Computed values

surface reaction SiHF_ads → SiF_ads + H_ads on single-crystal Mo(111) by harmonic transition-state theory on rev-vdW-DF2 (remark: this method missed its lab check on barriers) → log10 k_f(200 °C) in s⁻¹ 11.9, log10 k_f(300 °C) in s⁻¹ 12.1, log10 k_f(400 °C) in s⁻¹ 12.3, lg(k_rev/s⁻¹) at 300 °C, site-normalised, unit coverages 8.4
surface reaction Ru(OH)_ads → RuO_ads + H_ads on single-crystal Ru(10-11) by harmonic transition-state theory on r²SCAN+rVV10//rev-vdW-DF2 (remark: the same calculation in rev-vdW-DF2 missed its lab check on barriers; a much lower path may exist) → log10 k_f(200 °C) in s⁻¹ -0.7, log10 k_f(300 °C) in s⁻¹ 1.5, log10 k_f(400 °C) in s⁻¹ 3.0, lg(k_rev/s⁻¹) at 300 °C, site-normalised, unit coverages 0.3
the reaction cyclo[C(CH3)(O)CHCHCHCH]* → (MeCp)* + O* on Ir(211) by harmonic transition-state theory on optB88-vdW//rev-vdW-DF2 (remark: the same calculation in rev-vdW-DF2 missed its lab check on barriers) → log10 k_f(200 °C) in s⁻¹ 2.2, log10 k_f(300 °C) in s⁻¹ 4.2, log10 k_f(400 °C) in s⁻¹ 5.5, lg(k_rev/s⁻¹) at 300 °C, site-normalised, unit coverages -4.4
surface reaction POF3_ads → PF2O_ads + F_ads on single-crystal Rh(111) by harmonic transition-state theory on optB88-vdW//rev-vdW-DF2 (remark: the same calculation in rev-vdW-DF2 missed its lab check on barriers; no saddle, as the path falls straight to the products) → log10 k_f(200 °C) in s⁻¹ 12.5, log10 k_f(300 °C) in s⁻¹ 12.5, log10 k_f(400 °C) in s⁻¹ 12.5, lg(k_rev/s⁻¹) at 300 °C, site-normalised, unit coverages 6.3, log10 of the reactive sticking probability at 300 °C -0.3